At the r²SCAN+rVV10 level, C<sub>12</sub>H<sub>13</sub>NO<sub>4</sub>S [P-1] shows a mean electron effective mass of 4.20 electron masses.
According to DFT (r2SCAN), thallium silver gallium fluoride (Tl2AgGaF6) [Fm-3m] has a mean electron effective mass of 0.61 electron masses.
At the r²SCAN+rVV10 level, Ba<sub>5</sub>O<sub>4</sub>(OH)<sub>2</sub> [P-3m1] shows a mean electron effective mass of 0.84 electron masses.
At the DFT (r2SCAN) level, Sr<sub>2</sub>BiAlO<sub>6</sub> [I4/m] shows a mean electron effective mass of 0.40 electron masses.